Relaxed structures from a DFT study of the gas-phase ligand exchange RuOF4 + AlH(CH3)2 → RuH(O)F3 + Al(CH3)2F

They can include metastable forms and fragments. Learned potentials proposed many of the starting structures.

The products' complex (1 Al, 2 C, 4 F, 7 H, 1 O and 1 Ru atoms, singlet), relaxed in ωB97X-D3(BJ):
16
pbc="F F F"
Ru -1.174 -2.025 0.227
F 0.176 -0.643 1.177
F -0.754 -0.516 -1.074
F 0.516 -2.644 -0.196
F -1.124 -3.207 1.634
O -2.481 -2.436 -0.578
Al 0.371 0.601 -0.116
C 2.143 0.566 -0.896
H 2.89 1.027 -0.227
H 2.182 1.121 -1.849
H 2.471 -0.467 -1.096
C -0.676 2.167 0.367
H -0.18 2.756 1.158
H -0.815 2.844 -0.494
H -1.682 1.907 0.74
H -1.864 -1.052 1.226
